* trigonal TiSn$_2$S$_4$Se$_2$ (space group P$\bar{3}$m1): HSE06 calculated band-gap energy 1.05 eV
* orthorhombic CuInO$_2$ (space group Pna2$_1$): B1WC calculated band-gap energy 1.05 eV
* 2H-AlP, (0001) in-plane biaxial strain of -1.6%: AK13 calculated band-gap energy 3.17 eV [lab value: unstrained AlP (cubic, F-43m): band gap = 2.4 eV (298 K)]
* ZnSnF6 (space group R-3): HSE06 calculated band-gap energy 6.35 eV
* orthorhombic HfTi$_2$V$_6$Mn$_3$ (space group Immm): HISS calculated band-gap energy 0.00 eV
* orthorhombic Ru$_2$NiAl$_3$ (space group Cmmm), at the lattice parameters of Ru$_2$PtAl$_3$: LDA calculated band-gap energy 0.00 eV
* trigonal MgZnS$_2$ (space group P3m1): DD-RSH-CAM calculated band-gap energy 4.41 eV
* W2SSe3 (space group P-3m1): HSE06 calculated band-gap energy 0.00 eV
* rhombohedral MgHg$_2$Sn$_2$Se$_5$ (space group R3m): HSE06 calculated band-gap energy 0.00 eV
* cubic LiZrIrPb (space group F$\bar{4}$3m): MS2 calculated band-gap energy 1.56 eV
* CaTiB4 (space group P6/mmm): HSE06 calculated band-gap energy 0.00 eV
* monoclinic Sr$_2$AgAuO$_4$ (space group C2/m): HSE06 calculated band-gap energy 1.61 eV